- Mo(110) surface with a 1/2 ML (2×1) oxygen overlayer in threefold sites, Hf atom (bonded to 3 N and 5 C, and to 2 O of the surface) of intact adsorbed HfCp(NMe2)3, adsorption density 0.89 nm⁻²: r²SCAN ΔSCF on r²SCAN+rVV10 geometries (remark: its lab check passed, but had no case like this; its calibration, in a metal, may not carry over; at best metastable, as a reacted form is lower; less sure for a transition metal in a compound) Hf 4f7/2 binding energy (referenced to the Fermi level, calibrated to one measured line) 16.37 eV
- cyclo[C(CH)CHCHCHCH]* → cyclo[C(C)CHCHCHCH]* + H* on Rh(211): rev-vdW-DF2 (remark: this method missed its lab check) forward activation barrier from the adsorbed reactant 0.21 eV
- (11-20) 180° domain wall in wurtzite Al<sub>0.625</sub>Sc<sub>0.375</sub>N, armchair inversion domain wall, one random 240-site supercell: PBEsol on r²SCAN+rVV10 geometries (remark: not checked against measurements) σ<sub>DW</sub> 182 mJ/m², average domain wall migration barrier per unit area for a one-step advance of a flat wall 132 mJ/m²
- a-Hf<sub>2</sub>Si<sub>2</sub>O<sub>5</sub>N<sub>2</sub>, reaction Si-O + HF → Si-F + H-O of one molecule with one Si-O bond, for the bond with the lowest-energy transition state found: r²SCAN+rVV10 (remark: barely checked against measurements; a learned potential made the glass; probably about 0.2 eV too low, to judge by coupled cluster on molecules; the search is unsure in glasses with a metal; the molecule may have easier ways to react; the attacked bond doesn't fully break; includes the molecule's move from another atom, where it may react more easily) E<sub>TS</sub> − E(lowest state of the molecule beside the bond) 0.06 eV
- gaseous IrO2Cl2, name: dichlorodioxoiridium: r²SCAN-D4//ωB97X-D3(BJ) (remark: not checked against measurements) AIE 9.73 eV, vertical EA 2.72 eV, EA_adiab 3.96 eV
- the gas-phase dissociative electron attachment e⁻ + TeHF → TeF⁻ + H: r²SCAN-D4//ωB97X-D3(BJ) (remark: not checked against measurements) thermochemical threshold at 0 K 0.51 eV
- CH2 adsorbed on Si-terminated tetragonal WSi2(112): RPBE//rev-vdW-DF2 (remark: the same calculation in rev-vdW-DF2 missed its lab check; the surface itself rearranges) formation energy referenced to gas-phase CH<sub>4</sub> and H<sub>2</sub> 0.93 eV
- 4H-SiC, N-on-C substitution adjacent to a B-on-C substitution, 4H polytype, charge +1, spin 1/2, on the hexagonal site of C and the quasi-cubic site of C, about C1 symmetry, nucleus: Si with 3 C at 1.87 to 1.91 Å and 1 B at 1.98 Å, 1.98 Å from the atom with the most spin: DFT-HSE06 (remark: the isotropic part lacks core polarization) isotropic part of the ²⁹Si hyperfine tensor 0.61 MHz, anisotropic ²⁹Si hyperfine constant b (A∥ = a + 2b) -11.7 MHz
- Sn + Ir system (two neutral atoms in free space), lowest of the calculated electronic states: scalar-relativistic r²SCAN energy of the next electron configuration found above the lowest at 1.2 Å separation 0.93 eV, energy of the next electron configuration found above the lowest at 1.3 Å separation 0.25 eV, energy of the next electron configuration found above the lowest at 1.4 Å separation 0.90 eV, energy of the next electron configuration found above the lowest at 1.8 Å separation 0.14 eV, energy of the next electron configuration found above the lowest at 2 Å separation 0.56 eV, energy of the next electron configuration found above the lowest at 2.2 Å separation 0.69 eV
- α-Al2O3 (space group R-3c), Li on Al's site, charge -2, no free-carrier scattering, 1e20 defects/cm³: PBEsol (partly with r²SCAN force constants) + T-matrix and Boltzmann transport (remark: the same calculation in r2SCAN missed its lab check on dopants that give free carriers) mean phonon-defect scattering rate τ⁻¹ at 2 THz from the mass perturbation V<sub>M</sub> alone 0.042 ns⁻¹, mean phonon-defect scattering rate τ⁻¹ at 3 THz from the mass perturbation V<sub>M</sub> alone 0.21 ns⁻¹, mean phonon-defect scattering rate τ⁻¹ at 4 THz from the mass perturbation V<sub>M</sub> alone 0.67 ns⁻¹, mean phonon-defect scattering rate τ⁻¹ at 6 THz from the mass perturbation V<sub>M</sub> alone 3.9 ns⁻¹, mean phonon-defect scattering rate τ⁻¹ at 8 THz from the mass perturbation V<sub>M</sub> alone 17 ns⁻¹, mean phonon-defect scattering rate τ⁻¹ at 12 THz from the mass perturbation V<sub>M</sub> alone 25 ns⁻¹
- decomposition of surface-bound CH<sub>2</sub>C(CH)C(CH<sub>2</sub>)O to surface-bound CH<sub>2</sub>C(C)C(CH<sub>2</sub>)O and hydrogen adatom on Ru(10-11): harmonic transition-state theory on RPBE//rev-vdW-DF2 log10 of the forward rate constant in s⁻¹ at 200 °C 8.6, log10 of the forward rate constant in s⁻¹ at 300 °C 9.5, log10 of the forward rate constant in s⁻¹ at 400 °C 10.1, log10(k<sub>rev</sub>/s⁻¹) at 300 °C, per site at unit coverages 5.4
- short-circuited TiN(111)/wz-Al<sub>0.67</sub>Sc<sub>0.33</sub>N(0001)/TiN(111) heterostructure with each electrode terminated by its Ti plane, 8 cation planes thick, ordered alloy with zigzag chains of the rarer cation, rock-salt TiN strained to fit the film, abrupt single-domain model, with 1/3 N removed for each outermost cation at its top interface, polarized away from the top interface: PBEsol on r²SCAN+rVV10 geometries (remark: not checked against measurements; the electrode is strained by up to 5.6%; includes any change in the interface's reconstruction) energy change from the stoichiometric interface (relative to N2 at 0 K, uncorrected) 3.05 eV per N removed
- In-Ga-Zn oxide (amorphous, 1:1:4 metal atomic ratio), 11 O atoms (those within 4 Å of the defect) at an O vacancy (charge 0; the missing O was bonded to 1 In, 1 Ga and 1 Zn; nearest metals Ga at 1.4 Å, In at 1.8 Å, Zn at 2.5 Å, In at 3.5 Å and In at 3.5 Å): DFT-r2SCAN (remark: not checked against measurements; a learned potential made the glass) mean initial-state O 1s core-level shift (CLS) in binding energy vs. the same atoms without the defect -0.03 eV
- low-density non-crystalline InGaZnO<sub>4</sub> (mass density 4.75 g/cm³), Ga atom (bonded to 4 O; 3.21 Å from the defect) at an O vacancy holding one H (charge -1; as H on metal; the missing O was bonded to 2 In and 1 Ga; nearest metals Ga at 1.7 Å, In at 2.6 Å, Ga at 3.2 Å, Zn at 3.3 Å and In at 3.5 Å): DFT-r2SCAN (remark: such values missed their lab check; a learned potential made the glass; it may ionize in a larger cell; metals trap two of the electrons, and in HSE06 such forms are almost never as stable as charge +1; the sign means little, as η is near 1) gallium-71 quadrupolar coupling C_Q 9.1 MHz, asymmetry parameter η of the electric field gradient tensor 0.92
- clean Cu(111), reaction RuO4 → RuO3* + O* at a full inhibitor layer of benzenethiol (bound by PhSH → C6H5S* + ½ H2; 5.4 per nm²), 1.48 nm² surface unit cell, gas-phase pressure of 10 Pa: transition-state theory on optB88-vdW//r²SCAN+rVV10 (remark: not checked against measurements; from a constrained structure, not a true saddle; the adsorbed precursor is ionized, so this holds only at about one per cell; the top may be a constrained point on the way into the layer; with estimated vibrations) common logarithm of the forward reaction rate coefficient (per second, from the adsorbed state) at 250 °C -26.4
- layered hexagonal AlN alloyed with Lu (8.33% of the cation sublattice), flat layers imposed, ε<sub>xx</sub> = ε<sub>yy</sub> = +2% referred to the wurtzite phase's (0001) plane, one SQS realization, Al<sub>44</sub>Lu<sub>4</sub>N<sub>48</sub>: DFT-r2SCAN (remark: not checked against measurements) a-axis length 3.224 Å, lattice constant c 4.384 Å